Formula, Space group, Case, Theory, Result
CaTi2O5, Cmcm, -, DFT (r2SCAN), net magnetic moment 0.00 μB/atom
trigonal Cu5AgO3, P-3m1, "temperature: 600, bands: hse06, carriers: holes, doping: 19", strained cells' stresses (r²SCAN), "longitudinal modulus, as AMSET was given it 110 GPa"
orthorhombic Mo3O8, Cmmm, -, DFT (r2SCAN), bulk modulus 216 GPa
Re4Os2Ir, P21/m, -, DFT (r2SCAN), bulk modulus 407 GPa